Task: estimate the LC-ωPBE-D3(BJ)/SMD//B3LYP-D4 result for the aqueous cleavage of the Si-O bond of Si(OH)3-OGe(OH)3 (a cluster model of SiGe's oxide) by HF (3 further explicit waters, etchant at 1 mol/L, associative path) (remark: this method missed its lab check).
Answer: overall free-energy barrier ΔG‡ (25 °C, largest climb from the reactants or any earlier minimum) 51.2 kJ mol⁻¹ and decadic logarithm of the Eyring–Polanyi rate per bond in s⁻¹ at 25 °C with etchant at 1 mol dm⁻³ 3.8

Q: What does ωB97M-V/SMD//B3LYP-D4 give for the Si-N cleavage reaction in the SiN_x wet etch by aqueous H₃PO₄ (model cluster Si(NH₂)₂F-NHSiH₃) (extra explicit waters: 6, etchant: 1 M, mechanism: associative, path: alternative to the lowest found) (remark: this method missed its lab check; ωB97M-V's Si-N barriers are far below those from measured etch rates)?
A: The overall free-energy barrier ΔG‡ (25 °C, largest climb from the reactants or any earlier minimum) is 30.9 kJ mol⁻¹.

Task: estimate the DLPNO-CCSD(T)/CBS//B3LYP-D4 plus ωB97M-V/SMD solvation result for HF attack on a Si(OH)₂F-OSiH₃ cluster representing SiO₂ with Si–O bond rupture in aqueous medium (no further explicit waters, etchant at 1 mol/L, associative path) (remark: this method missed its lab check).
Answer: overall free-energy barrier ΔG‡ (25 °C, largest climb from the reactants or any earlier minimum) 104.2 kJ mol⁻¹ and decadic logarithm of the Eyring–Polanyi rate per bond in s⁻¹ at 25 °C with etchant at 1 mol dm⁻³ -5.5

Q: What does ωB97M-V/SMD//B3LYP-D4 give for the aqueous cleavage of the Si-H bond of SiH(SiH3)2-H (a cluster model of silicon) by water (1 further explicit water, in pure water, direct path with no adduct) (remark: this method missed its lab check)?
A: The overall free-energy barrier ΔG‡ (25 °C, largest climb from the reactants or any earlier minimum) is 164.4 kJ mol⁻¹ and the log10(k_Eyring/s⁻¹) per bond at 25 °C in pure water is -16.0.

Task: estimate the r²SCAN-D4/SMD//B3LYP-D4 result for the aqueous cleavage of the Si-C bond of Si(OH)3-CH2NH2 (a cluster model of a low-k film, as made or after a plasma) by water (associative reaction in pure water with 3 more waters included explicitly) (remark: this method missed its lab check).
Answer: overall free-energy barrier ΔG‡ (25 °C, largest climb from the reactants or any earlier minimum) 104.5 kJ mol⁻¹ and log10(k_Eyring/s⁻¹) per bond at 25 °C in pure water -5.5

Q: What does LC-ωPBE-D3(BJ)/SMD//B3LYP-D4 give for H₃PO₄ attack on an Al(OH)₂(H₂O)-OAl(OH)₂(H₂O) cluster representing Al₂O₃ with Al–O bond rupture in aqueous medium (3 additional explicit water molecules, 1 M etchant, alternative to the lowest pathway found, incoming group binds to the metal first) (remark: this method missed its lab check; the metal has fewer neighbors than in many solids, so may react far more easily than its film; the metal may hold too few waters; ωB97M-V's barriers on metals are below measured ones; forms with a further bridge, which can be much lower, were left out)?
A: The overall free-energy barrier ΔG‡ (25 °C, largest climb from the reactants or any earlier minimum) is 50.8 kJ mol⁻¹.

Q: What does DLPNO-CCSD(T)/CBS//B3LYP-D4 plus ωB97M-V/SMD solvation give for aq. HO₂⁻ oxidation of Si(SiH₃)₂(OH)-SiH₃ (Si-Si bond, Si cluster model) (1 further explicit water, etchant at 1 mol/L, multistep oxidation) (remark: this method missed its lab check; with so few waters the separated reactants lie too high, so the etchant seems too reactive)?
A: The overall free-energy barrier ΔG‡ (25 °C, largest climb from the reactants or any earlier minimum) is 31.0 kJ mol⁻¹ and the decadic logarithm of the Eyring–Polanyi rate per bond in s⁻¹ at 25 °C with etchant at 1 mol dm⁻³ is 7.4.

Task: estimate the PBE0-D3(BJ)/SMD//B3LYP-D4 result for the water-induced splitting of the Si–N linkage of Si(OH)₃-N(SiH₃)₂ (a molecular model of silicon nitride) in aqueous media (neat H₂O, 3 added explicit H₂O, direct route other than the lowest-lying one located, no intermediate adduct) (remark: this method missed its lab check; ωB97M-V's Si-N barriers are far below those from measured etch rates).
Answer: overall free-energy barrier ΔG‡ (25 °C, largest climb from the reactants or any earlier minimum) 110.4 kJ mol⁻¹

Q: What does r²SCAN-D4/SMD//B3LYP-D4 give for the aqueous cleavage of the Ga-O bond of Ga(OH)F(H2O)-OGa(OH)2(H2O) (a cluster model of Ga2O3) by water (3 further explicit waters, in pure water, hydrolysis) (remark: this method missed its lab check; the metal has fewer neighbors than in many solids, so may react far more easily than its film; the metal may hold too few waters; ωB97M-V's barriers on metals are below measured ones; forms with a further bridge, which can be much lower, were left out)?
A: The overall free-energy barrier ΔG‡ (25 °C, largest climb from the reactants or any earlier minimum) is 26.9 kJ mol⁻¹ and the log10(k_Eyring/s⁻¹) per bond at 25 °C in pure water is 8.1.

Task: estimate the PBE0-D3(BJ)/SMD//B3LYP-D4 result for the aqueous cleavage of the Ga-O bond of Ga(OH)2(H2O)-OGa(OH)2(H2O) (a cluster model of Ga2O3) by acid hydrolysis with H3O⁺ (3 further explicit waters, etchant at 1 mol/L, hydrolysis) (remark: this method missed its lab check; the metal has fewer neighbors than in many solids, so may react far more easily than its film; the metal may hold too few waters; ωB97M-V's barriers on metals are below measured ones; forms with a further bridge, which can be much lower, were left out).
Answer: overall free-energy barrier ΔG‡ (25 °C, largest climb from the reactants or any earlier minimum) 29.9 kJ mol⁻¹ and decadic logarithm of the Eyring–Polanyi rate per bond in s⁻¹ at 25 °C with etchant at 1 mol dm⁻³ 7.6

Task: estimate the ωB97M-V/C-PCM//B3LYP-D4 result for hydrolytic Si–O cleavage facilitated by aqueous ethylenediamine in a Si(OH)F₂-OSiH₃ cluster representing SiO₂ (3 added explicit waters, c(etchant) = 1 mol/L, along the associative path) (remark: this method missed its lab check).
Answer: Gibbs free energy barrier at 25 °C (largest rise from the reactants or any preceding minimum, including off-path minima) 53.5 kJ mol⁻¹ and decadic logarithm of the Eyring–Polanyi rate per bond in s⁻¹ at 25 °C with etchant at 1 mol dm⁻³ 3.4

Task: estimate the ωB97M-V/SMD//B3LYP-D4 result for F⁻ attack on a Si(OH)₃-N(CH₃)₂ cluster representing SiCN with Si–N bond rupture in aqueous medium (3 added explicit waters, c(etchant) = 1 mol/L, along the associative path) (remark: this method missed its lab check; ωB97M-V's Si-N barriers are far below those from measured etch rates).
Answer: overall free-energy barrier ΔG‡ (25 °C, largest climb from the reactants or any earlier minimum) 46.9 kJ mol⁻¹, decadic logarithm of the Eyring–Polanyi rate per bond in s⁻¹ at 25 °C with etchant at 1 mol dm⁻³ 4.6 and log10 of the bimolecular Eyring rate constant per bond (L mol⁻¹ s⁻¹, 25 °C, dilute limit) 4.6